Simulation summary

When the (100) surface of Pt3Cu4 in I4/mmm (6.8 Å film) is calculated with PBEsol, the work function is 4.85 eV.
We ran GAM on the (110) surface of Nb2VMo in Fm-3m (4.5 Å film) and found that its density of states within about 0.2 eV of the Fermi level is 1.766 states/eV per atom.
We ran r2SCAN on AgCu3Al3 in R3m and found that its density of states within about 0.2 eV of the Fermi level is 0.285 states/eV per atom.
We ran r2SCAN on Ga-site Zn (site 1 of 3) in Ca₃Ga₅ in No. 11 (site fraction 1/20) and found that its lattice constant a is 4.406 Å, its lattice constant b is 14.99 Å, its lattice constant c is 5.799 Å, its mean distance from the doped site to its 2 nearest neighbours is 2.630 Å and its change in volume per atom is 0.020 %.
We ran r2SCAN on ScCuSSe(110) in No. 12 (10.7 Å thick film) and found that its electron affinity is 4.06 eV.
When CuAl₅ in No. 164 is calculated with PBEsol, the density of states within about 0.4 eV of the Fermi level is 0.397 states/eV per atom.
We ran PBEsol on the (100) surface of CdTe in P42/mnm (11.9 Å film) and found that its surface energy is 0.17 J/m².
We ran HSE06 on Cu-site Ag in VAu₆Cu in No. 47 (site fraction 1/4) and found that its density of states within about 0.4 eV of the Fermi level is 0.322 states/eV per atom, its net spin moment of the cell is 0.000 μB and its largest spin moment on one atom is 2.622 μB.
When ScAg₂Zn(001) in No. 63 (9.2 Å thick film) is calculated with r2SCAN, the surface energy is 1.21 J/m².
When neutral B in an interstitial position in ScHf₂Al₉ in No. 123 (supercell size: 24 atoms) is calculated with r2SCAN+SOC, the density of states within about 0.4 eV of the Fermi level is 0.348 states/eV per atom.
We ran HSE06 on P-site S (site 5 of 5) in In₅GaP₅As in No. 8 (site fraction 1/15) and found that its calculated widest gap near the Fermi level is 1.191 eV and its calculated gap between filled and empty levels is 0.000 eV.
We ran AM05 on InGaSbBi in No. 24 and found that its density of states within about 0.4 eV of the Fermi level is 0.098 states/eV per atom.